InSnO3 [P-31m] by DFT (r2SCAN) -> ΔEf -1.69 eV per atom
YAM (Y₄Al₂O₉) by DFT (r2SCAN) -> static dielectric constant ε0 13.8
Ga₄GeSb₂Te [I-42m, #121] by hybrid DFT (HSE06) -> computed smallest direct band-gap energy Eg,dir 0.90 eV
Tb₂IrZn [P2₁/m, #11] by phonons alone in r2SCAN, at 300 K -> electronic mean free path ℓ at T = 300 K calculated with r²SCAN 3.8 nm
Sr₆HfO₈ [Fm-3m, #225] by an optimally tuned hybrid (PBE-based) -> optimally tuned αSR 28.5 %, spatial spread of the Wannier orbital on which the hybrid functional is tuned 1.30 Å²
Ca₂TiWO₆ [P2₁/c, #14] by r2SCAN+U+rVV10 -> modulus of elasticity in shear 87 GPa, modulus of elasticity 228 GPa
TlLa₄Te₃ [I4/mmm, #139] by Meep, on r2SCAN+rVV10 -> ER of the wire-grid polarizer (WGP) at 365 nm 14.7 dB, wire-grid transmittance T at λ = 365 nm 72 %
HgAsP [R3m] by r2SCAN+rVV10 -> mass per unit volume 6.85 g/cc, formation energy ΔEcp relative to the most competing phases 63 meV per atom, E_coh 2.39 eV per atom
FeGa₂Al₆ [P-1, #2] by DFT (r2SCAN) -> average volume per atom 15.5 Å^3/atom
HgGa₄Sb₄Te [Cm, #8] by r2SCAN+rVV10 -> average volume per atom 29.6 Å^3/atom
PrCrSe3 [Pnma] by r2SCAN with the gap of HSE06, with independent particles -> Im(ñ) of the film at 365 nm 1.40, real part of the film's complex refractive index at 365 nm 3.35
Sr3Sb2Te2S4 [R-3m] by r2SCAN+rVV10 -> magnetic moment 0.00 Bohr magnetons per atom
CaZn₁₀Al₂ [Fmmm, #69] by DFT (r2SCAN) -> mass per unit volume 6.07 g/cc, formation energy ΔEcp relative to the most competing phases 50 meV per atom, E_coh 1.98 eV per atom, Fermi-level density of states 0.22 per eV per atom
CdRuO4 [P2/c] by Boltzmann equation in r2SCAN -> off-diagonal share of the lattice thermal conductivity at 300 K from r2SCAN Boltzmann transport 16.73 %, average frequency-normalised phonon broadening at 300 K at the r2SCAN level 5.1 %
Sr₂PdO₃ [Immm, #71] by DFT (r2SCAN) -> mass per unit volume 6.05 g/cc, formation energy ΔEcp relative to the most competing phases -39 meV per atom, E_coh 4.98 eV per atom; vs experiment: density = 6.06 g/cm³ (X-ray density, X-ray powder diffraction)
LaAgCdAs₂ [P3m1, #156] by r2SCAN+rVV10 -> magnetic moment 0.00 Bohr magnetons per atom
Mn₂Cr₃O₁₂ [P2₁/c, #14] by DFT (r2SCAN) -> highest zone-centre vibrational wavenumber excluding the longitudinal-optical (LO) shift 996 cm^-1, relative contribution of the strongest band to the total infrared intensity 25 %, integrated intensity of the strongest infrared band 5407 km/mol per formula unit, total integrated infrared absorption intensity per unit volume 94.64 km/mol per Å³, wavenumber of the most intense infrared absorption band 813 cm^-1
InAlP₂ [P-4m2, #115] by DFT (r2SCAN) -> electron band mass 0.43 mₑ
DyAgSe2 [I41md] by r2SCANh (remark: without LO-TO splitting) -> top zone-centre optical mode 186 cm^-1
Y₂Zn₁₇ [R-3m, #166], gap: HSE06 by r2SCAN, with independent particles -> film thickness required to reach an optical density of 3 at 193 nm 55 nm, real part of the film's complex refractive index at 193 nm 0.50, Im(ñ) of the film at 193 nm 2.13
Pb₃(BO₃)₂ [P-1, #2] by DFT (r2SCAN) -> ΔEf -1.87 eV per atom
CuGa₂AsSe₂ [I-4m2, #119] by hybrid DFT (HSE06) -> HSE06 BTE lattice thermal conductivity κL in the best-conducting direction at 300 K 9.78 W/m·K
CsAg₆Cl₁₂ [R-3, #148] by r2SCAN+rVV10 -> magnetic moment 0.00 Bohr magnetons per atom
Ni5SnAs2 [I4/mmm] by r2SCAN+rVV10 -> mass per unit volume 7.75 g/cc, formation energy ΔEcp relative to the most competing phases 134 meV per atom, E_coh 4.39 eV per atom, Fermi-level density of states 0.33 per eV per atom
Ca₄Rh₅P₅ [Cmcm, #63] by r2SCAN+rVV10 -> mass per unit volume 5.58 g/cc, formation energy ΔEcp relative to the most competing phases 62 meV per atom, E_coh 5.05 eV per atom, Fermi-level density of states 0.52 per eV per atom
ZrCr6Si6 [P6/mmm] by DFT (r2SCAN) -> modulus of elasticity in shear 141 GPa, modulus of elasticity 347 GPa
CsP₃O₈ [P-3, #147] by r2SCAN+rVV10 -> bulk modulus K 54 GPa
HoCoSi2 [Cmcm], (110) surface, no spin by DFT (r2SCAN) -> surface formation energy 1.68 J m-2
Sr₃Ni₄Zn₄ [Immm, #71] by r2SCAN, from the optical spectrum -> ωp,intra 3.57 eV
β-B₂O₃ [Cmc2₁, #36] by hybrid DFT (HSE06) -> HSE06 BTE lattice thermal conductivity κL in the best-conducting direction at 300 K 128.08 W/m·K
Ti₆In₂O [C2/m, #12] by DFT-PBEsol -> computed E_gap 0.00 eV
B2 ScAl, (221) face by r2SCAN+rVV10 -> surface formation energy 1.71 J m-2